Fe3S4Tl2 (space group C2/m, #12) / r2SCAN / DOS within ~0.4 eV of E_F 0.703 states/eV per atom